First-principles data

The (110) surface of Fe3CoB2 (Fmm2, orthorhombic) (thickness t = 5.4 Å) was studied in DFT (PBE), where its vacuum work function equals 4.3 eV.
In substituting for Mo (site 1 of 2) in MoSSe (P-1) (1 in 8) was studied in PBE+D3(BJ) (remark: doubtful: the moment doesn't fit the electron count, so bands are partly filled on this k-mesh), where its total spin magnetic moment of the cell equals 0.590 μ_B and its maximum local spin moment equals 0.167 μ_B.
In4Ga4As3P5 (Amm2, orthorhombic) was studied in PET-OMAD-S+D3(BJ) (machine-learned potential), where its formation enthalpy equals -0.2 eV atom⁻¹.
InGaSeTe (R3m, rhombohedral) was studied in PET-OMAD-S+D3(BJ) (machine-learned potential), where its formation enthalpy equals -0.3 eV atom⁻¹.
Sn5Si3 (P-43m, cubic) was studied in PW91 (remark: doubtful: it includes the strain energy of another functional's geometry), where its ΔE_mix vs. Fd-3m Si and Fd-3m Sn equals 144.5 meV/atom.
Within DFT (PBE), the (010) surface of CoAgSn2 (Pmn21, orthorhombic) (thickness t = 6.9 Å) is found to have a surface formation energy of 0.6 J m⁻².
The (100) surface of baddeleyite TiO2 (thickness t = 9.4 Å) was studied in DFT (PBEsol), where its surface formation energy equals 1.2 J m⁻². In experiments on TiO2 (rutile, P42/mnm), the mean surface energy is 2.2 J/m² (anhydrous surface).
A neutral P-on-Ga antisite in AlGa3P4 (P-43m) (32-atom cell) was studied in SCAN, where its theoretical maximum gap around the Fermi energy equals 0.880 eV and its theoretical energy of the lowest unoccupied state relative to the highest occupied state equals 0.287 eV.